Calculated properties

CaLa2PtAl3Ge2 (Amm2, No. 38) by DFT (r2SCAN) → Pt-site Vzz -3.09 ×10²¹ V/m², electric field gradient asymmetry η at the platinum nucleus 0.94
Ba5Si2N6 (P212121), S on N's site, site 4a at 0.14 0.56 0.56, in equilibrium with the phases into which the crystal would decompose by r2SCAN with HSE06 band edges (remark: further charges may be stable) → charge-state +1 formation energy (EF at the VB maximum) 0.68 eV
Ba8In8O19 (Cm, No. 8) by r2SCAN + SOC (remark: The holes are so heavy that they may hop rather than move in bands, which the calculation assumes) → undoped thermopower S at 900 K with relaxation time inversely proportional to the DOS -1017 μV K⁻¹
a-Al0.9Hf0.1O1.55 deposited on 1L-MoS2 by DFT (r2SCAN) (remark: a learned potential made the glass; this method failed its lab check) → insulator density 3.883 g/cm^3, optical dielectric constant of the insulator 2.891
Sb(0001)/WSi2(110) by r2SCAN+rVV10 → Wad (capped at 2γ_metal) 0.72 J m-2
Co8Cu (I4/mmm, No. 139) by r2SCAN + SOC → magnetic anisotropy energy density 0.089 MJ/m³, E_MCA 0.0068 meV per magnetic atom, anisotropy field Ba 0.13 T, magnetic hardness parameter κ 0.19, BH_max limit 165 kJ/m³
ThMn4Al8 (I4/mmm) by r2SCAN + SOC → orbital moment μL of Mn for spins parallel to the c axis 0.027 μ_B, orbital contribution to the Mn magnetic moment with spins oriented along the a axis 0.013 μ_B
AuSeCl7 (P21/c, No. 14) by r2SCAN+rVV10 → Au-site Vzz -2.40 ×10²¹ V/m², electric field gradient asymmetry η at the gold nucleus 0.90, magnitude of the Au quadrupole coupling constant 31.7 MHz, highest ν_NQR(Au) 17.9 MHz
PaPtBe (P63/mmc) by DFT (r2SCAN) → Pt-site Vzz 48.3 ×10²¹ V/m², electric field gradient asymmetry η at the platinum nucleus 0.00
CaGdCuS3 (Cmcm, No. 63) by r2SCAN + SOC → orbital contribution to the Gd magnetic moment with spins oriented along the a axis 0.020 μ_B, orbital magnetic moment of gadolinium with spins along the b axis 0.021 μ_B
CuGaSnSe4 (I-4) by GW (G0W0 from r2SCAN) → calculated minimum vertical gap between the valence and conduction bands 1.48 eV, bandgap calculated with spin–orbit coupling (SOC) 1.42 eV, calculated minimum direct band gap with spin-orbit coupling 1.42 eV; vs expt.: CuGaSnSe4 (tetragonal): band gap = 1.42 eV
Y2IrSi3 (Fmmm, No. 69) by DFT (r2SCAN) → Ir-site Vzz 35.9 ×10²¹ V/m², electric field gradient asymmetry η at the iridium nucleus 0.08, magnitude of the Ir quadrupole coupling constant 708 MHz, highest ν_NQR(Ir) 355 MHz
MnNBr3 (C2/m) by r2SCAN+U+rVV10 shifted to the HSE06 gap → refractive index at 589 nm 1.92
La10Si8O3(10-10) grown on SiO2(100) [I-42d] by r2SCAN+rVV10 → interfacial dipole -1.29 eV
Ca2TaIr3 (P63/mmc) by DFT (r2SCAN) → Ir-site Vzz 36.0 ×10²¹ V/m², electric field gradient asymmetry η at the iridium nucleus 0.25, magnitude of the Ir quadrupole coupling constant 711 MHz, highest ν_NQR(Ir) 359 MHz
Ag14AuGa (Amm2) by DFT (r2SCAN) → Au-site Vzz -4.84 ×10²¹ V/m², electric field gradient asymmetry η at the gold nucleus 0.98, magnitude of the Au quadrupole coupling constant 64.1 MHz, highest ν_NQR(Au) 36.8 MHz